Calculated properties

DFT (r2SCAN) predicts that ScKS2O8 (space group No. 12) (on the lattice of ScAgS2O8) has a calculated direct band gap of 4.972 eV.
rev-vdW-DF2 predicts that Au2ClF3 (space group No. 5) (+3.6% shear strain between [001] and [010]) (remark: doubtful: the gap is so narrow that the bands may be crossed or inverted) has a calculated direct band gap of 0.229 eV.
hybrid DFT (HSE06) predicts that Pb7S3SeTe3 (space group No. 160) has a calculated direct band gap of 0.710 eV.
B3LYP predicts that C2H4S2 (space group No. 33) has a calculated direct band gap of 3.669 eV.